Calculated properties

According to r²SCAN shifted to the HSE06 gap, TlHgO(PO4) [C2/c] has a calculated onset above band gap of 0.91 eV, an onset of direct absorption at 10 per μm of 4.42 eV, a direct absorption at 589 nm of 0.00 per μm and an efficiency of an ideal solar cell 0.5 μm thick by direct absorption of 4.2 %.
According to DFT (r2SCAN), orthorhombic Zn10YSr [Pmmm, no. 47] has an elastic constant (C44) of 36.5 GPa, an elastic constant (C55) of 56.5 GPa and an elastic constant (C66) of 57.8 GPa.
According to r²SCAN+U+rVV10, rhombohedral V2RbCsCl8 [R-3, no. 148] has a mean Bader basin volume (Cs) of 38.1 Å³, a mean Bader basin volume (Rb) of 29.9 Å³, a mean Bader basin volume (V) of 11.0 Å³ and a mean Bader basin volume (Cl) of 35.9 Å³.
At the DFT (r2SCAN) level, Y7Fe2Te2 [Imm2] shows a nearest neighbours (Y–Fe) of 2.84 Å and a nearest neighbours (Y–Te) of 3.16 Å.